{"formula": "wurtzite zinc monosulfide", "case": "-1.5% biaxial strain in (0001), no Poisson relaxation", "xc": "PET-OMat-S (machine-learned potential)", "strain-induced change in total energy [meV atom⁻¹]": 4.966, "mean biaxial stress (tension positive) [GPa]": -2.617}
{"formula": "Cs2SnI6", "sg": "Fm-3m", "case": "-3% biaxial strain in the (001) plane, other dimensions held", "xc": "GGA-PBEsol", "remark": "without LO-TO splitting", "ω_max(Γ) [cm^-1]": 164}